Simulation summary

V_O defect in the interface region of a-La2O3 on a-SiO2, layer: amorphous La2O3, distance from interface 2: 0.8 Å, bonded atoms: 3 La + 1 Si | DFT-r2SCAN (remark: one site in one model; the defect moves or rebonds away from this site; not converged with the cell's size; the same calculation in HSE06 missed its lab check) | Et − Ev (+1/0), a-La2O3: 1.55 eV